Computed values

At the r2SCAN-D4/SMD//B3LYP-D4 with no outer waters and a literature proton hydration energy level, the acid–base equilibrium [Ru(C2H8N2)2(H2O)2]³⁺ ⇌ H⁺ + [Ru(C2H8N2)2(OH)(H2O)]²⁺ in aqueous medium (ligand, in any protonation state: ethylenediamine) (remark: the same calculation in ωB97M-V/SMD missed its lab check; the method's mean absolute error on like measurements is 4.0 log units) shows an acid ionization constant (pK_a) at 25 °C of -2.2.
According to rev-vdW-DF2//r2SCAN+rVV10, the etch step (*N)SiF3 + HF(g) + H2O(g) → *NH + H2O(g) + SiF4(g) (HF breaking the last Si-N back bond, with H2O as the proton's relay; once the site has reacted with 2 HF; the site also has a dative bond) on β-Si3N4(0001) surface with 6.0 NH2 and 6.0 NH groups per nm² (cell area 1.50 nm²) (remark: not checked against measurements; the reference surface relaxed to a lower form) has a net reaction energy including product desorption, relative to the separated reactants of -0.59 eV, a reaction energy with products still adsorbed, relative to the separated reactants of -1.83 eV and a desorption energy (E_des) of both product molecules of 1.24 eV.
At the HSE level, the tantalum–yttrium complex (TaHf–YZr) in HZO in Pc (ordered alloy, lowest-energy configuration for each charge state) (remark: not checked against measurements) shows a (-/0) defect level above the top of the valence band of 4.79 eV, a pressure dependence of the (0/-1) level above EV, d(ET − EV)/dP of 12 meV/GPa and a pressure coefficient of the energy separation from the (0/-1) level up to the CBM of -1 meV/GPa.
At the r2SCAN + T-matrix level, substitutional nickel on the gallium site (NiGa) in monoclinic gallium(III) oxide (octahedrally coordinated Ga site, q = +1) (remark: not checked against measurements; the defect's scattering is probably a little low; a charged defect's resonance can depend on the cell's size; the change in the bonds probably reaches beyond the atoms calculated) shows a lowest-lying phonon scattering resonance frequency, phase-shift derived, sharp or broad of 5.2 THz.
At the HSE06 on r2SCAN geometries level, an In atom (neighbours O at 2.05, 2.16, 2.16, 2.19 and 2.25 Å; nearest metal In at 3.02 Å; 2.42 Å from the defect) at an O vacancy (charge +2; the missing O was bonded to 2 In and 2 Zn; nearest metals Zn at 2.0 Å, In at 2.2 Å, Zn at 2.3 Å, In at 2.4 Å and In at 3.6 Å) in amorphous indium zinc oxide with an atomic In:Zn ratio of 2:1 (remark: such values missed their lab check, which had only other elements; a learned potential made the glass; includes a lasting rearrangement of the glass; the sign means little, as η is near 1) shows a QCC C_Q for In-115 of -309 MHz and an asymmetry ηQ of the quadrupole coupling tensor of 0.95.
At the HSE06-D3//r2SCAN+rVV10 level, N2 adsorbed on bare monoclinic HfO2(001) (coverage 0.95 per nm², intact) (remark: the surface is metastable, as it has a lower form) shows an adsorption energy, defined as E(adsorbate/surface) − E(surface) − E(free adsorbate) of -0.36 eV.
According to r2SCAN ΔSCF on r2SCAN+rVV10 geometries, an N atom (bonded to 2 C and Hf, and to La of the surface; one of 3 alike) of intact adsorbed HfCp(NMe2)3 on hexagonal La2O3 with a bare (0001) surface (surface coverage 0.83 nm⁻²) (remark: not checked against measurements) has a ΔBE_initial(N 1s) vs. N bonded to 2 C and Hf in gas-phase HfCp(NMe2)3, 3-atom mean of 0.55 eV.
At the LAK on r2SCAN+rVV10 geometries level, 2H-MoS2 (P63/mmc) substitutionally doped with oxygen to 7.7×10²⁰ cm⁻³ (2.08% of the sulfur sites) (bulk layered structure, periodically repeated neutral impurities, r2SCAN+rVV10 lattice of the pure host, spin-orbit coupling not included) (remark: not checked against measurements) shows a host-band free-carrier density normalised to the dopant density of 0.00.
According to rev-vdW-DF2//r2SCAN+rVV10, the reaction B-O-H* + AlMe3 → B-O-AlMe2* + CH4 (next cycle's ligand exchange; following O-H* + BCl3 → O-BCl2* + HCl and then O-BCl2* + H2O → O-BCl(OH)* + HCl and then O-BCl(OH)* + H2O → O-B(OH)2* + HCl; the grafted B is bonded to one O of the surface) on SiO2(101) (α-cristobalite, 4.9 single silanols/nm²) (simulation cell of area 1.63 nm²) (remark: not checked against measurements; other bonds change too) has an energy of the separated products relative to the separated reactants of -2.52 eV, a relative energy of the adsorbed product state before desorption (separated reactants = 0) of -2.68 eV and a gaseous product desorption energy of 0.16 eV.
According to ωB97M-V/C-PCM//B3LYP-D4, the reaction of Si(NHSiH3)2(OH)-NHSiH3 (cluster model of silicon nitride) with acetic acid in water that cleaves the Si-N bond (with 3 extra explicit water molecules and 1 M etchant, via an associative route) (remark: this method missed its lab check) has a ΔG of the reactant complex vs. separated reactants (25 °C) of 25.1 kJ mol⁻¹, a first transition-state free energy referenced to the reactants at infinite separation (silicon–oxygen bond formation, 25 °C) of 65.4 kJ mol⁻¹, a ΔG(INT) vs. separated reactants (adduct, 25 °C) of 29.3 kJ mol⁻¹, a Gibbs energy of the Si–N cleavage transition state (TS2) at 25 °C measured from the reactants at infinite separation of 37.3 kJ mol⁻¹ and a free energy of the product complex with respect to the isolated reactants at 25 °C of 10.3 kJ mol⁻¹.
At the HSE level, As on Si's site near the interface of Si4O5N2 on Si(001) (1.6 Å into the amorphous Si4O5N2 from interface 2, at a site bonded to 1 N + 3 O) (remark: one site in one model; shallow levels aren't counted; includes a wider rearrangement of the stack) shows a stable charge state q for EF = EV (Si) of 1 e and a stable charge q with the Fermi energy at the bottom of the Si conduction band of -1 e.
According to r²SCAN, GaN (P63mc) with Sn on 1.39% of the N sites (6.1×10²⁰ cm⁻³) (periodic array of neutral dopants, at the undoped r2SCAN lattice, no spin-orbit coupling) (remark: not checked against measurements) has a CBM weight on Sn of 0.5 % and an exchange splitting of the conduction band minimum (minority minus majority spin) of 0.008 eV.
According to HSE, substitutional potassium on the aluminum site (KAl) in Al7ScN8 in Cm (chemically ordered alloy, 2a site, 4 N neighbors, mean bond length 1.91 Å, elemental reservoirs) (remark: a lower state may be missing; not checked against measurements) has an E_form (EF at midgap) of 7.28 eV, a defect charge state q (EF at midgap) of -2 e, an E_form at the VBM (q = 0) of 9.00 eV, an E_form at the VBM (q = -1) of 10.51 eV and an E_form at the VBM (q = -2) of 12.62 eV.
At the r2SCAN+rVV10 level, a shorted capacitor of wurtzite AlN (0001) between Ti-ended TiN(111) electrodes (8 cation planes thick, rock-salt TiN strained to fit the film, abrupt single-domain model, with 1/3 N removed for each outermost cation at its top interface, polarized away from the top interface, planes counted from the interface that the polarization points away from) (remark: not checked against measurements) shows a cation–anion polar displacement along the film normal in cation plane 8 of 0.64 Å.
According to one-shot HSE06 on r2SCAN+rVV10 orbitals and geometries, a slab model of the monoclinic Hf0.5Zr0.5O2 (001) surface (P21/c, free-standing, 6 cation layers) (Hf and Zr alternating by plane, 2×1 in-plane cell, bare surfaces, substitutional Nd on Hf (2) and O vacancies (1) per 53 Å² cell, dopants in the outermost cation layer at the face with the lower undoped vacuum level) (remark: the same calculation in r2SCAN+rVV10 missed its lab check; includes a lasting rearrangement of the host) has a Nd segregation energy relative to the central layer of the film, negative for favorable segregation of -0.867 eV per Nd.
At the HSE level, oxygen vacancy with incorporated nitrogen near the interface between amorphous Al2O3 and the amorphous InGaZnO4 beneath it (depth in a-InGaZnO4 = 1.5 Å, relative to interface 1) (remark: one site in one model; a nearby site is lower; a lower state of another sort isn't counted; a lower structure may be missing; the passivant doesn't stay bonded at the defect; includes a wider rearrangement of the stack; its depth differs with its charge; not checked against measurements) shows a passivation reaction energy referenced to N2 molecules, with the Fermi level at mid-gap of amorphous InGaZnO4 (negative = exothermic) of 0.64 eV and a passivation reaction energy at the midgap Fermi level of amorphous InGaZnO4, NH3 consumed and 3/2 H2 formed (negative if exothermic) of 1.76 eV.
According to r²SCAN, P21/c ZrO2 with 12.5% of the cations replaced by Y and 6.25% by W (fully relaxed, single Zr26Y4W2O64 SQS) (remark: not checked against measurements) has a total energy difference with respect to the polar Pca2_1 polymorph of -40.3 meV per formula unit.
At the B3LYP-D4/C-PCM level, the second transition state in the aqueous cleavage of the Ge-Ge bond of Ge(OGeH3)(GeH3)2-GeH3 (a cluster model of germanium under its native oxide) by OH⁻ (3 further explicit waters, etchant at 1 mol/L, direct path with no adduct; at this point: H transfer) shows a Ge–Ge distance to the leaving group of 4.151 Å and an abs(ν_imag) of 1376 1/cm.
At the LDA on r2SCAN+rVV10 geometries level, a shorted capacitor of polar (Pca21) Hf0.5Zr0.5O2 (111) between Pt(111) electrodes (6 cation planes thick, ordered alloy, fcc Pt strained to fit the film, abrupt single-domain model, polarization counted from cubic fluorite, with Al in place of all the outermost cations and 1/2 O removed for each outermost cation at its top interface, polarized away from the top interface) (remark: not checked against measurements; an electrode reconstructed) shows an internal electric field along the film normal (positive along the polarization) of -0.5 MV/cm.
According to optB88-vdW//rev-vdW-DF2, SiH3Cl* scission to SiH2Cl* + H* on Si-terminated IrSi (011) (axis convention b < a < c) precovered by 10.2 F nm⁻² (A = 1.57 nm²) (remark: the same calculation in rev-vdW-DF2 missed its lab check on clean surfaces' barriers; the layer has a lower arrangement that the search missed; the saddle has no imaginary mode on a rigid slab; the surface itself rearranges; counts from the reactant's rearranged layer; the top may be too high, as its layer is in a higher form than the reactant's; the search may have missed a lower arrangement of the layer; may include a further rebuilding of the surface; any barrier to entering the layer is left out; DFT didn't follow the whole path) has an energy of the activated complex relative to the reactant in the gas phase of -0.16 eV.
According to RPBE//rev-vdW-DF2, SiCl3* → SiCl2* + Cl* on Si/Ti-terminated Ti5Si3(0001) (remark: the program warned about an electronic state; the barrier may be too low, as DFT didn't follow the whole path) has an activation energy from the adsorbed reactant of 0.67 eV.
At the r2SCAN+rVV10//rev-vdW-DF2 level, the elementary step SiCl4(ads) → SiCl3(ads) + Cl(ads) on CsCl-structured RuSi(110) terminated by both Ru and Si, at CO precoverage of 6.2 nm⁻² (A = 0.97 nm²) (remark: the same calculation in rev-vdW-DF2 missed its lab check on clean surfaces' barriers; DFT didn't follow the whole path; the clean surface's value is doubtful) shows a ΔETS relative to the clean surface (gas-phase reference for both) of 0.43 eV.
According to optB88-vdW//rev-vdW-DF2, Si2H6(ads) → SiH3SiH2(ads) + H(ads) on Mo(321) at a Cl precoverage of 7.2 nm⁻² (A = 1.11 nm²) (remark: the same calculation in rev-vdW-DF2 missed its lab check on clean surfaces' barriers; the layer rearranges into a higher form than its reference, and a lower one may exist; an adsorbate has partly split; an adsorbed state may be short-lived) has a transition-state energy relative to the separately adsorbed products of 1.41 eV.
According to LAK on r2SCAN geometries, Na-substituted CdTe (F-43m, 6.25% Na occupancy on the Cd site, 9.0×10²⁰ cm⁻³) (neutral dopant repeated periodically, cell clamped at the dopant-free r2SCAN+rVV10 lattice, SO coupling ignored) (remark: the same calculation in HSE06 missed its lab check) has an absorption-edge blueshift of 0.468 eV, a m*h,opt of 0.715 m0 and an unscreened plasma energy ħω_p of 1.32 eV.
At the GGA-PBEsol level, the band of the antisymmetric C-H stretch of CH3 bonded to Pt (6 modes per cell) at the reacting site after the step Pt(MeCp)Me3 → C9H15Pt* + H* (Pt(MeCp)Me3 dissociates at a C-H bond of the ring's methyl) on bare (111)-oriented Ir (simulation cell of 1.0 nm²) (remark: the product may have lower forms) shows a mean length of the bonds involved in the stretch of 1.102 Å.
At the r2SCAN+rVV10 level, the ligand transfer F* + HCl → Cl* + HF, which hands Cl to the added Zn atom (originally bonded to 5 F) on ZnF2(110) carrying one additional ZnF2 formula unit (cell area 1.65 nm²) shows a zero-point correction to the activation barrier from the adsorbed state of -0.04 eV, a ΔZPE‡ (separated reactants → TS) of 0.01 eV and a ZPE contribution to the adsorption energy of the unreacted adsorbed state of 0.05 eV.
At the RPBE//r2SCAN+rVV10 level, the reaction O-H* + O-La(OH)2* → (O)2La(OH)* + H2O (condensation; following O-H* + LaCp3 → O-La(C5H5)2* + CpH and then O-La(C5H5)2* + H2O → O-La(C5H5)(OH)* + CpH and then O-La(C5H5)(OH)* + H2O → O-La(OH)2* + CpH; the grafted La is bonded to one O and two OH of the surface) on hydroxylated α-Al2O3(0001), with 15.3 bridging OH per nm² (1.37 nm² cell) (remark: not checked against measurements) shows a reaction energy ΔE with the products at infinite separation of 1.14 eV, a ΔE_rxn to the separated products at the best site found of 1.02 eV, a surface reaction energy before desorption of the gaseous product of 0.55 eV and a gaseous product desorption energy of 0.59 eV.
According to r2SCAN ΔSCF on r2SCAN+rVV10 geometries, a C atom (bonded to O and Cr; one of 5 alike) of intact adsorbed Cr(CO)6 on clean (010) face of orthorhombic NiSi (Pnma, shortest axis b) (surface coverage 0.89 nm⁻²) (remark: not checked against measurements; the thin slab distorts; the surface is metastable, as it has a lower form; at best metastable, as a reacted form is lower; a charge-transfer final state, so the main line may lie higher) has a C 1s BE shift (adsorbate-free surface WF added, ref. C bound to O and Cr in Cr(CO)6 gas) of -2.78 eV and a final-state (screening) part of the C 1s shift (relative to C bonded to O and Cr in gaseous Cr(CO)6, after adding the adsorbate-free surface's work function) of -2.32 eV.
At the r2SCAN molecular dynamics level, the Al PKA in aluminum antimonide in F-43m (E_PKA = 11.9 eV, one run, T = 0 K, 144 atoms, CN = 4 (Sb), initial velocity ≈3° off [110] and 38° off the PKA→bonded neighbor vector, impact parameter b = 0.2 Å to Al 4.4 Å ahead) shows a potential energy increase ΔU with respect to the ideal lattice after 36.68 fs of 4.01 eV, a potential energy increase ΔU with respect to the ideal lattice after 54.65 fs of 6.50 eV, a potential energy increase ΔU with respect to the ideal lattice after 82.2 fs of 6.56 eV, a potential energy increase ΔU with respect to the ideal lattice after 123.82 fs of 8.52 eV, a potential energy increase ΔU with respect to the ideal lattice after 182.05 fs of 9.54 eV and a potential energy increase ΔU with respect to the ideal lattice after 269.7 fs of 8.03 eV.
At the r2SCAN on r2SCAN+rVV10 geometries level, the reaction Al-O + H2 → Al-H + H-O of one molecule with one Al-O bond in amorphous-phase HfAl2O5 (single typical site, bond length 1.79 Å, target Al coordination: 4 O, leaving O coordination: 1 Al and 2 Hf, angles to the bond at O: 120°, 128°) (remark: the same calculation in r2SCAN+rVV10 missed its lab check on reaction energies; a learned potential made the glass; other bonds change too; the search is unsure in glasses with a metal; the attacked bond doesn't fully break) shows a reaction energy ΔE referenced to the isolated molecule and the bare glass, negative if favorable of 2.09 eV.
According to rev-vdW-DF2, Rh(acac)(CO)2 adsorbed on Rh(111) precovered with 15.9 Zn per nm² (1.57 nm² cell, acac: acetylacetonate) (remark: this method missed its lab check on clean surfaces; it binds differently on the clean surface) has a change in adsorption energy relative to the clean surface (positive = weaker binding) of 2.41 eV.
At the HISS level, a Ga dangling bond (backed by two As and one O) near the interface of Al2O3 on cation-terminated In0.5Ga0.5As(001) (0.5 Å into the In0.5Ga0.5As from interface 2, the lower cation-terminated (001) face of In0.5Ga0.5As against Al2O3, total charge 0, reaction: Ga-H → bare Ga + H on a nearby anion) (remark: one path at one site in one model; not checked against measurements) shows an energy barrier from the initial state to the transition state of 1.44 eV.